orthorhombic Au3Zn2Al in Cmmm, no. 65 was studied in SG4, where its DOS near E_F (about ±0.2 eV) equals 0.214 states/eV per atom.
Mn5Hg3S8 in P3m1 was studied in r2SCAN (remark: not the ground state), where its formation energy equals -0.75 eV/atom.
Within PBEsol+SOC, orthorhombic BaCu3O4 in Cmmm, no. 65 is found to have a DOS near E_F (about ±0.2 eV) of 0.337 states/eV per atom, a max. atomic spin moment m_s of 0.217 μB and a maximum on-site orbital magnetic moment (absolute value) of 0.040 μB.
monoclinic SnPt3Se8 in C2/m, no. 12 was studied in r2SCAN+D3(BJ) (remark: doubtful: the gap is so narrow that the bands may be crossed or inverted), where its calculated smallest direct gap equals 0.712 eV.
orthorhombic Zn2Cd3In2S8 in F222, no. 22 was studied in PBEsol+D3, where its hole effective mass (harmonic mean over directions) equals 0.494 mₑ.
Ca3PbF8 in Pm-3m (+0.8% biaxial strain in the (001) plane) was studied in r2SCAN (remark: without LO-TO splitting), where its highest optical phonon frequency at Γ equals 392 cm^-1.
Within r2SCAN, sulvanite-type copper vanadium telluride is found to have a V/N of 25.8 A^3/atom.
trigonal HfNb2Se6 in P-31m, no. 162 was studied in LDA, where its DOS near E_F (about ±0.2 eV) equals 0.512 states/eV per atom.
Within r2SCAN+D3(BJ)-ATM, orthorhombic In3Ga2AlSb6 in C222, no. 21 is found to have a formation energy of -0.21 eV/atom.
Within PBEsol, tetragonal BaCaIr2N2 in P-4m2, no. 115 is found to have a V/N of 18.1 A^3/atom.
orthorhombic TiVNb2O8 in Immm, no. 71 was studied in r2SCAN, where its formation energy equals -2.93 eV/atom.
Within PBEsol+DMFT, hexagonal Ta4Cr3 in P6/mmm, no. 191 (+1.2% [0001] uniaxial strain) is found to have a maximum long-time d-shell magnetic moment in the paramagnetic phase of 0.207 μB, a largest equal-time local magnetic moment of any d shell of 1.984 μB and a quasiparticle mass enhancement of 1.146.